DFT results

Formula, Space group, Case, Method, Remark, Result
"aq. H2O2 oxidation of SiF3-GeH3 (Si-Ge bond, SiGe cluster model)", -, "extra explicit H2O: 3, etchant: 1 mol/L, reaction type: multistep oxidation", ωB97M-V/C-PCM//B3LYP-D4, this method missed its lab check; ωB97M-V's barriers for Ge and SiGe are far above those from measured etch rates, Gibbs free energy barrier at 25 °C (largest rise from the reactants or any preceding minimum) 68.3 kJ mol⁻¹; decadic logarithm of the Eyring–Polanyi rate per bond in s⁻¹ at 25 °C with etchant at 1 mol dm⁻³ 0.8
diamond cubic Si, "Fd-3m, #227", "boron–oxygen defect pair (B_Si–O_i), charge -1, atom: O with 2 Si at 1.61 to 1.62 Å, part of the defect", r²SCAN ΔSCF, such values missed their lab check; one k-point can split like atoms by about 0.3 eV, "O 1s binding energy minus that of interstitial oxygen in charge state 0 -0.39 eV; initial-state component of the O 1s XPS chemical shift, referenced to the oxygen interstitial in the 0 charge state -0.38 eV; final-state contribution to the O 1s core-level shift relative to interstitial O in charge state 0 -0.01 eV"